Ce4Pu3O12 in P-1
functional: r2SCAN+U
calculated band gap: 0.00 eV

V2Nb4Ge3C3 in C2/c
functional: DFT-r2SCAN
calculated band gap: 0.00 eV

Ti3NiTe6 in R-3
functional: DFT-HSE06
calculated band gap: 0.00 eV

AgTe2Se3 in I4/mmm
functional: r2SCAN+rVV10
calculated band gap: 0.00 eV

chromium ditelluride in P6_3/mmc
functional: r2SCAN+rVV10
calculated band gap: 0.00 eV

Mo6Fe4Mg3O24 in P-1
functional: DFT-HSE06
calculated band gap: 1.92 eV

Ta6Mo2Os in C2/m
functional: DFT-r2SCAN
calculated band gap: 0.00 eV

Cu2CeRbF8 in I422
functional: DFT-HSE06
calculated band gap: 1.85 eV

BiCa2At in R-3m
functional: DFT-HSE06
calculated band gap: 1.29 eV

WCs4F10 in I4
functional: DFT-HSE06
calculated band gap: 3.85 eV

PbTcF6 in C2/m
functional: DFT-HSE06
calculated band gap: 4.35 eV

La2TiN3 in C2/c
functional: DFT-HSE06
calculated band gap: 0.00 eV

Mo6FeSe8 in P1
functional: DFT-HSE06
calculated band gap: 0.40 eV

CoNi2Te3 in P2_1/m
functional: r2SCAN+rVV10
calculated band gap: 0.00 eV

MoN2F4 in P-1
functional: GW (G₀W₀@r2SCAN)
calculated band gap: 3.15 eV

CoKCs2F6 in Immm
functional: DFT-HSE06
calculated band gap: 4.13 eV